{"formula": "cubic La₂Hf₂O₇(110) deposited on cubic ErNiSb(110)", "xc": "r2SCAN+rVV10 with HSE06 band edges", "remark": "4f levels left out", "valence band discontinuity ΔE_v (positive if higher in the film) [eV]": -4.58, "conduction band discontinuity ΔE_c (positive if higher in the film) [eV]": 0.924}
{"formula": "Ru on InAs(110)", "xc": "r2SCAN with HSE06 band edges", "remark": "this method failed a lab check: a barrier's change between two contacts on one III–V crystal; this method failed a lab check: a barrier's change between two nitrides or other such compounds on Si or Ge", "barrier height Φ_Bn [eV]": -0.631, "barrier height Φ_Bp [eV]": 0.881}
{"formula": "Al₀.₆₂₅Ga₀.₃₇₅Sb/In₀.₈₇₅Ga₀.₁₂₅As heterojunction, coherently strained to (001)-oriented In₀.₈₇₅Ga₀.₁₂₅As", "xc": "HSE06 + SOC", "conduction band discontinuity ΔE_c (positive if higher in the second layer) [eV]": -1.29, "valence band discontinuity ΔE_v (positive if higher in the first layer) [eV]": 0.438, "computed E_g(first layer) [eV]": 1.19, "computed E_g(second layer) [eV]": 0.341}
{"formula": "F-43m ZnSe(111)A on P63mc CdBr2(0001) [4H polytype]", "xc": "r2SCAN+rVV10", "work of interfacial separation [J/m2]": 0.280, "shortest film–substrate distance [Å]": 3.13, "interface dipole potential step ΔV [eV]": 0.465}
{"formula": "cubic Al(110)/cubic Rb₂S(110) junction, fit 3", "xc": "r2SCAN+rVV10", "remark": "this method failed a lab check: work of separation", "work of interfacial separation [J/m2]": 0.765}
{"formula": "In0.25Ga0.75Sb/Al0.5Ga0.5Sb on In0.125Al0.875Sb(001)", "xc": "HSE06 + SOC", "conduction band discontinuity ΔE_c (positive if higher in the second layer) [eV]": 0.546, "valence band discontinuity ΔE_v (positive if higher in the first layer) [eV]": 0.213, "computed E_g(first layer) [eV]": 0.323, "computed E_g(second layer) [eV]": 1.08}
{"formula": "monoclinic ZrTe₃(001)/tetragonal Pt₂Si(100) junction, fit 3", "xc": "r2SCAN+rVV10", "work of interfacial separation [J/m2]": 0.965, "shortest film–substrate distance [Å]": 2.71, "CPD [eV]": -0.407}
{"formula": "rhombohedral NaInS₂(10-14) deposited on rhombohedral Bi₂Te₃(0001)", "xc": "r2SCAN+rVV10 with HSE06 band edges", "valence band discontinuity ΔE_v (positive if higher in the film) [eV]": -0.617, "conduction band discontinuity ΔE_c (positive if higher in the film) [eV]": 1.93}
{"formula": "2D heterostructure MoTeSe/MgAl₂Se₄", "xc": "r2SCAN+rVV10", "adhesion energy [meV/Å^2]": 14.3, "vertical distance between the layers [Å]": 3.58, "potential step due to the interface dipole [eV]": 0.122}
{"formula": "W(111) (Im-3m)/rhombohedral InSe(0001) junction, fit 2", "xc": "r2SCAN+rVV10", "remark": "this method failed a lab check: work of separation", "work of interfacial separation [J/m2]": 1.60}
{"formula": "cubic Pt(111)/cubic LaB₆(111) junction", "xc": "r2SCAN+rVV10", "work of interfacial separation [J/m2]": 3.49, "shortest film–substrate distance [Å]": 2.16, "CPD [eV]": 1.92}
{"formula": "Ag(001) on BaSO4(100) (baryte structure)", "xc": "r2SCAN+rVV10", "remark": "this method failed a lab check: a work of adhesion's change between two substrates", "work of separation (WoS) [J/m2]": 0.410, "work of adhesion (capped at twice the metal surface energy) [J/m2]": 0.407, "contact angle θ [°]": 133}
{"formula": "tetragonal Mo₂B(101)/cubic HfN(100) junction", "xc": "r2SCAN+rVV10", "work of interfacial separation [J/m2]": 3.41, "shortest film–substrate distance [Å]": 2.13, "CPD [eV]": 1.86}
{"formula": "hexagonal MnAs(10-11)/rhombohedral Sb₂Te₂Se(0001) junction", "xc": "r2SCAN+rVV10", "remark": "this method failed a lab check: work of separation", "work of interfacial separation [J/m2]": 0.937}
{"formula": "cubic Nb(100)/tetragonal Ag₂ZnSnS₄(001) junction", "xc": "r2SCAN+rVV10", "shortest film–substrate distance [Å]": 2.48, "interface dipole potential step ΔV [eV]": -1.19}
{"formula": "2D heterostructure CdBr₂/ZrSeS", "xc": "r2SCAN+rVV10 with HSE06 band edges", "conduction band discontinuity ΔE_c (positive if higher in the top layer) [eV]": 1.37}